formula	symmetry	system	method	remark	result
gas-phase ion-pair formation e⁻ + TeH(OMe) → TeH⁻ + OCH3⁺ (rearranged) + e⁻	-	-	CCSD(T)//ωB97X-D3(BJ)	not checked against measurements	0 K thermochemical threshold energy 7.21 eV
the reaction CH2C(CH)N* → CH2CCH* + N* on Al-terminated θ-CuAl2(001)	-	-	r2SCAN+rVV10//rev-vdW-DF2	not checked against measurements; the surface itself rearranges	ΔrE for separately adsorbed species -0.68 eV
Zn at a (101̄1)[12̄10] STGB in hcp Ru	-	dopant on Ru site, 1.52 dopant atoms/nm²	PBEsol + Landauer transport	the same calculation in r2SCAN missed its lab check on pure metals' clean boundaries; may not be converged	change in specific resistance relative to the clean grain boundary 0.179 fΩ m²; RA product 0.462 fΩ m²; average reflection probability R 42.8 %; area-normalised Landauer conductance, G/A 0.9255 ×10¹⁵ S/m²
the gas-phase reaction HfI4 + SiH(NH2)3 → HfHI3 + SiI(NH2)3	-	second reactant: a molecular model of a hydride on nitride; surface modeled: silicon nitride	ωB97M-V//ωB97X-D3(BJ)	not checked against measurements	ΔrH(298 K) 87.4 kJ/mol; molar Gibbs energy change on reaction at 100 °C and a pressure of 1 bar 78.1 kJ/mol; molar Gibbs energy change on reaction at 200 °C and a pressure of 1 bar 74.8 kJ/mol; molar Gibbs energy change on reaction at 300 °C and a pressure of 1 bar 71.2 kJ/mol; molar Gibbs energy change on reaction at 400 °C and a pressure of 1 bar 67.5 kJ/mol
HF₂⁻-mediated Si–O bond scission in aqueous SiF₃-OSi(CH₃)₃ (a molecular model of a silylated oxide or low-dielectric-constant film)	-	extra explicit waters: 3, etchant: 1 M, mechanism: associative	ωB97M-V/SMD//B3LYP-D4	this method missed its lab check; rough, as its top isn't a saddle	ΔG‡ component at 25 °C from the electronic energy in vacuum -44.0 kJ/mol; solvation part of ΔG_act (continuum model, T = 25 °C) 13.0 kJ/mol; ΔZPE term of the free-energy barrier ΔG‡ at 25 °C 6.8 kJ/mol; finite-temperature enthalpy correction to the Gibbs free energy barrier (without ZPVE) at 25 °C 2.2 kJ/mol; contribution of the entropy of activation to ΔG‡ at 25 °C (−TΔS‡) 52.2 kJ/mol
gaseous SiF3(StBu)	-	name: (tert-butanethiolato)trifluorosilane	r2SCAN-D4//ωB97X-D3(BJ)	not checked against measurements	vertical ionization energy 9.59 eV; adiabatic ionization energy 9.18 eV; adiabatic electron affinity (optimised anion fragmented but still loosely held together) 1.15 eV; VDE (anion optimizes to a loose complex of fragments) 3.35 eV
aqueous cleavage of the Si-Si bond of SiH2(OH)-SiH2PH2 (a cluster model of phosphorus-doped silicon) by water	-	alt. to lowest path found, associative mechanism, pure H₂O, 3 additional explicit H₂O	ωB97M-V/SMD//B3LYP-D4	this method missed its lab check	maximum Gibbs energy rise from the reactants or any minimum to a later transition state at 25 °C 101.2 kJ/mol
gas-phase negative ion formation via e⁻ + SiHBr₂ → SiHBr⁻ + Br	-	-	r2SCAN-D4//ωB97X-D3(BJ)	not checked against measurements	0 K thermochemical threshold energy 1.50 eV
exit-channel complex of the gas-phase Rh(CH₂CHCH₂)(CO)₂ + SiH₄ → Rh(SiH₃)(CO)₂ + CH₃CHCH₂ silylation	-	spin-zero state	PBE0-D3(BJ)//ωB97X-D3(BJ)	not checked against measurements	enthalpy change from the free reactants at 298 K -50.2 kJ/mol
cubic elemental thallium	Fm3̄m, No. 225	r2SCAN-relaxed structure	r2SCAN + Boltzmann transport with a constant relaxation time	this method missed its lab check on Hall coefficients for a constant mean free path; the lattice has imaginary phonons at 295 K in one or more functionals	initial slope dρ_H/dB of the ordinary Hall resistivity at 295 K (negative if electron-like) 0.086 ×10⁻¹⁰ m³/C
H₂S₂O₃(aq) ⇌ H⁺(aq) + HS₂O₃⁻(aq)	-	ligand, in any protonation state: thiosulfate	r2SCAN-D4/SMD//B3LYP-D4 with no outer waters and a literature proton hydration energy	the same calculation in ωB97M-V/SMD missed its lab check; the method's mean absolute error on like measurements is 3.4 log units	pKa value at 25 °C -10.4
PH₃ adsorption complex on Si₀.₅Ge₀.₅(100)-(2x1) at an hydrogen coverage of one atom per dimer atom	-	adsorbed as the whole molecule, 0.82 per square nanometre	HSE06-D3//r2SCAN+rVV10	not checked against measurements; one random arrangement of the alloy	E_slab+ads − E_slab − E_ads,free -0.34 eV
otherwise Cl-passivated Si(001)-2×1 surface	-	reaction SiH2Cl2(g) → SiHCl2* + H* (dissociative adsorption) at the two atoms of one dimer (bare Si and bare Si), periodic surface cell, 2.36 nm²	transition-state theory on HSE06-D3(BJ)//r2SCAN+rVV10 with a CCSD(T) cluster correction	r2SCAN+rVV10 missed its lab check on barriers	log10 of the reaction rate per free site in s⁻¹ from the gas at 1 Torr and 400 °C 1.7; log10 of the reaction rate per free site in s⁻¹ from the gas at 1 Torr and 600 °C 1.6; log10 of the reaction rate per free site in s⁻¹ from the gas at 1 Torr and 800 °C 1.6; log10 of the reaction rate per free site in s⁻¹ from the gas at 1 Torr and 1000 °C 1.6; base-10 logarithm of the rate constant (s⁻¹) at 400 °C, with the adsorbed state as the initial state 8.5; base-10 logarithm of the rate constant (s⁻¹) at 600 °C, with the adsorbed state as the initial state 9.4
isolated system of one neutral germanium atom and one neutral zirconium atom	-	state: lowest found, energy reference: free atoms	scalar-relativistic r2SCAN	not checked against measurements	interaction energy at a separation of 0.7 Å 609.7 eV; interaction energy at a separation of 0.8 Å 364.9 eV; interaction energy at a separation of 0.9 Å 230.0 eV
4H-SiC(0001) surface with each topmost Si atom capped by one H atom	-	surface C atom (bonded to 3 Si, and to O of the adsorbate; 0.5 Å below the adsorbate-free surface's top heavy atom) beside adsorbed atomic O, coverage 1.02 × 10¹⁴ cm⁻²	PBEsol ΔSCF on r2SCAN+rVV10 geometries	at best metastable, as a reacted form is lower; a bond of the surface opens	C 1s core-electron binding energy (CEBE) from the adsorbate-free substrate's vacuum level on a scale anchored to one measured line 289.57 eV; C 1s core-level shift with respect to the substrate line 1.41 eV
unsupported (100) slab of rutile TiO₂ (space group P42/mnm) containing 6 cation layers	-	2×2 slab, coverage of 5 H₂O per 54 Å² on each face	r2SCAN on r2SCAN+rVV10 geometries	the same calculation in r2SCAN+rVV10 missed its lab check	specific surface energy (mean of both faces, relative to the crystal and free H2O at 0 K) -0.48 J/m^2; E_ads per H₂O on the clean slab (negative if exothermic) -0.948 eV
C	Fd-3m	under a constant hydrostatic pressure of 8 GPa, in tension along [100], other stresses relaxed, stress and strain counted from the hydrostatic state	DFT (r2SCAN)	-	σ_true (tension, ε = 30%) 219.2 GPa; σ_true (tension, ε = 32.5%) 225.0 GPa; σ_true (tension, ε = 35%) 229.1 GPa; σ_true (tension, ε = 37.5%) 231.1 GPa; σ_true (tension, ε = 40%) 229.6 GPa; σ_true (tension, ε = 42.5%) 226.7 GPa
TiB₂/o-Hf₀.₅Zr₀.₅O₂/TiB₂ stack in short circuit ((001)-oriented Pca2_1 film, Ti-terminated (0001) electrodes)	-	8 cation planes thick, ordered alloy, AlB2-type TiB2 strained to fit the film, abrupt single-domain model, polarization counted from cubic fluorite, planes counted from the interface that the polarization points away from	r2SCAN+rVV10	not checked against measurements	average cation Bader charge in cation layer 1 2.21 e; average cation Bader charge in cation layer 2 2.67 e; average cation Bader charge in cation layer 3 2.67 e; average cation Bader charge in cation layer 4 2.67 e; average cation Bader charge in cation layer 5 2.67 e; average cation Bader charge in cation layer 6 2.65 e
amorphous InGaZnO_x (In/Ga/Zn molar ratio 5/1/6)	-	O atom (bonded to 4 In; 3.18 Å from the defect) at an O vacancy (charge +2; the missing O was bonded to 2 In and 2 Zn; nearest metals In at 2.5 Å, Zn at 2.6 Å, Zn at 2.6 Å, Zn at 2.6 Å and In at 2.7 Å)	LAK on r2SCAN geometries	such values missed their lab check; a learned potential made the glass	¹⁷O QCC (C_Q) 3.49 MHz
Si–N bond rupture upon HF attack on the silicon nitride model compound SiF₃-NHSi(OH)₃ in aqueous media	-	extra explicit waters: 3, etchant: 1 M, mechanism: associative	r2SCAN-D4/SMD//B3LYP-D4	this method missed its lab check	G_rel of the reactant complex (RC) at 25 °C, with the infinitely separated reactants set to zero 15.3 kJ/mol; Gibbs free energy of the first transition state (Si-F bond formation and H transfer) relative to the separated reactants at 25 °C 20.6 kJ/mol; Gibbs energy change from the separated reactants to the first intermediate (adduct) at 25 °C -12.2 kJ/mol; Gibbs free energy of the second transition state (H transfer) relative to the separated reactants at 25 °C -6.1 kJ/mol; relative free energy at 25 °C of the adduct formed as the second intermediate, with the sum of the isolated reactants set to zero -30.9 kJ/mol; ΔG‡ for Si-O bond formation via TS3 measured from the separated reactants at 25 °C -21.9 kJ/mol
bare (111)-oriented iridium surface	-	ordered monolayer of the thiol C8H18S (R-SH → RS* + ½ H2, R = octyl), areal density 4.49 nm⁻², 2-molecule supercell	optB88-vdW on rev-vdW-DF2 geometries	not checked against measurements; noisy by about 0.05 eV	work function Φ of the uncoated substrate 5.77 eV
a-InGaZnO₄ with OH coverage of 6.9 nm⁻²	-	Si atom (bonded to 3 Cl and Si) of intact adsorbed Si2Cl6, coverage 0.86 × 10¹⁴ cm⁻²	r2SCAN on r2SCAN+rVV10 geometries	one small patch, and a learned potential made the glass; the surface is metastable, as it has a lower form; at best metastable, as a reacted form is lower; a bond of the surface opens	ground-state Bader charge of Si 1.74 e; Bader charge on Si in the core-hole state, including the charge of the hole 1.30 e; number of electrons gained by the adsorbate on core-hole formation from Bader analysis, which overestimates the charge transfer 0.19
cubic Pd16 S7	I4̄3m, No. 217	r2SCAN-relaxed structure	hybrid DFT (HSE06)	-	Fermi velocity averaged over the Fermi surface 2.28 ×10⁵ m/s
reaction Ta(N(CH3)2)3N* + H* → Ta(N(CH3)2)2N* + HN(CH3)2* on N-terminated ε-TaN(10-11)	-	-	harmonic transition-state theory on RPBE//rev-vdW-DF2	a lower path, on which other bonds change too, may exist	base-10 logarithm of the per-site forward rate constant in s⁻¹ at 200 °C and unit coverages -9.2; base-10 logarithm of the per-site forward rate constant in s⁻¹ at 300 °C and unit coverages -5.3; base-10 logarithm of the per-site forward rate constant in s⁻¹ at 400 °C and unit coverages -2.5; log10 of the site-normalized backward rate constant in s⁻¹ at unit coverages, 300 °C -6.6
HfO2	Pca21	F on O's site next to Ti on Hf's site, in its lowest form at each charge	DFT (r2SCAN)	not checked against measurements	trap level Et − Ev (0/-1) 4.07 eV; d(ET − EV)/dp, 0/-1 level 22 meV/GPa; pressure dependence of the (0/-1) level depth below EC, d(EC − ET)/dP -11 meV/GPa
gaseous Si(OH)(OSiH3)3	-	-	ωB97X-D3(BJ)	-	permanent electric dipole moment (μ) 0.85 D
OH⁻-mediated Al–O bond cleavage in the Al(OH)₂(H₂O)-OSi(OH)₃ cluster model of aluminum silicate in aqueous solution	-	3 further explicit waters, etchant at 1 mol/L	ωB97M-V/SMD//B3LYP-D4	this method missed its lab check; includes the metal's uptake of water; the metal may hold too few waters; forms with a further bridge, which can be much lower, were left out	electronic energy change on forming the reactant complex from the isolated reactants -165.4 kJ/mol; electronic energy change from the isolated reactants to the product complex -140.6 kJ/mol
η-AuSn₄	Ccce, No. 68	r2SCAN-optimized geometry with lattice parameters c < a < b	HSE06 + Boltzmann transport with a constant relaxation time	the same calculation in r2SCAN missed its lab check on Hall coefficients for a constant mean free path	weak-field ordinary Hall coefficient at 295 K with the magnetic field along the a axis 1.36 ×10⁻¹⁰ m³/C; weak-field ordinary Hall coefficient at 295 K with the magnetic field along the b axis -1.59 ×10⁻¹⁰ m³/C; ordinary Hall coefficient R0 in the low-field limit (T = 295 K, H ∥ c, negative for electrons) -0.485 ×10⁻¹⁰ m³/C; ordinary Hall coefficient R0 in the weak-field limit at 295 K, averaged over directions (negative for electron-like carriers) -0.237 ×10⁻¹⁰ m³/C
reactant complex of the gas-phase ligand exchange Rh(CH2CHCHCH2)Cp + AlCl3 → Rh(CH2CHCHCH2)Cl + AlCpCl2	-	spin-zero state	ωB97X-D3(BJ)	-	Rh–C distance (bond broken in the reaction) 2.19 Å; Rh-C MBO (bond broken on reaction) 2.21; Al–Cl distance (bond broken in the reaction) 2.14 Å; Al-Cl MBO (bond broken on reaction) 1.06; Rh-Cl internuclear distance for the bond formed in going from reactants to products 3.72 Å; Mayer bond order of the Rh–Cl bond formed in the reaction 0.02
single Mo-for-Ir substitution 0.3 Å under the mixed Al–Ir termination of IrAl(110)	-	-	BEEF-vdW on rescaled rev-vdW-DF2 geometries	the same calculation in rev-vdW-DF2 missed its lab check on pure metals; run without spin, though it may be magnetic	Mo_Ir defect formation energy with chemical potentials from solid Mo and solid Ir 2.05 eV; energy of segregation from the corresponding site 4.4 Å deep to this site (negative if favorable) -0.05 eV
orthorhombic silicon carbodiimide nitride	Aea2, No. 41	germanium on the carbon site (Ge_C)	DD-RSH-CAM	-	trap level Et − Ev (-1/-2) 5.29 eV; trap depth Ec − Et (-1/-2) 2.18 eV
α-AlF₃(011̄2) with one extra AlF₃ formula unit	-	ligand transfer F* + Hacac → acac* + HF, which hands acac to the added Al atom (originally bonded to 5 F), 1.92 nm^2 surface supercell	r2SCAN+rVV10	this method missed its lab check on barriers; a higher saddle may lie on the way; a lower path may exist; the barrier may be largely the molecule's release from another site; the saddle may be that of another motion	activation energy from the adsorbed state 1.88 eV; transition state energy with respect to the separated reactants -0.45 eV; activation energy of the reverse reaction, measured from the adsorbed products 1.09 eV; overall activation energy with desorption included, taken as the largest climb from any state to a later one 1.88 eV